Computed values

With PET-OMat-S (machine-learned potential), we obtain for Pd<sub>3</sub>Au (R-3m) a highest zone-centre vibration of the computed cell of 194.2 cm⁻¹.
Calculations on Cu2ZnGeSe4 (I-4) with PBEsol yield a highest zone-centre vibration of the computed cell of 252.2 cm⁻¹.
Calculations on Ba<sub>2</sub>YLuO<sub>5</sub> (P1) with HSE06 yield a highest zone-centre vibration of the computed cell of 652.6 cm⁻¹ and an energy of mixing from Ba2Lu2O5 and Ba2Y2O5 in the Ima2 structure of 0.002 meV/atom.
With PBEsol, we obtain for AcCuF6 (C2/m) (at 5 GPa) a highest zone-centre vibration of the computed cell of 583.2 cm⁻¹ and a largest spin moment on one atom of 1.103 μB.